Computed values

When ZnPtO2 [P3m1] is calculated with r²SCAN (remark: the magnetic order is undecided), the max. atomic moment is 0.30 μ_B, the magnetization is 0.01 T, the absolute value of the spin polarization at E_F is 18 % and the lowest energy among non-FM spin configurations, referenced to FM is 0.0 meV per magnetic atom.